Simulation summary

Compound; Case; Theory; Remark; Result
initially bare α-Al2O3(1-102), after replacing 4.1 O per nm² by S; reaction O(surface) + 1/2 S2(g) → S(surface) + 1/2 O2(g), 1.22 nm² cell; rev-vdW-DF2//r²SCAN+rVV10; not checked against measurements; coverage-averaged reaction energy, 0 → this coverage 2.32 eV
InN(0001) with co-adsorbed H on surrounding sites; "reaction GeH4(g) + NH2* → NH(GeH3)* + H2(g) (exchange with a surface group; the two bonds swap partners) at a surface In atom, H on three top atoms in four, a neighbouring In bears H, 1.30 nm² cell"; HSE06-D3(BJ)//r²SCAN+rVV10; "not checked against measurements; a lower path may exist; the saddle may be that of another motion; the surface rearranged as it relaxed"; "barrier height with respect to an intermediate 1.47 eV; apparent barrier referenced to separated reactants 0.44 eV; Eb,rev from an intermediate state 1.13 eV"
GaN; vacancy–tin defect pair (v_N–Sn_Ga), charge +1, spin 1/2, about C1 symmetry, nucleus: Sn with 3 N at 2.10 to 2.13 Å, part of the defect, 3.04 Å from the atom with the most spin; PBEsol on HSE06 geometries; the isotropic part lacks core polarization; "Fermi contact term of the ¹¹⁹Sn hyperfine interaction -1466 MHz; A_dip(¹¹⁹Sn) (A∥ = A_iso + 2A_dip) -92.2 MHz"
Na adatom on Fe(100); -; r²SCAN+rVV10; this method missed its lab check on metal adatoms; E_ads (vs. isolated atom, negative = bound) -1.621 eV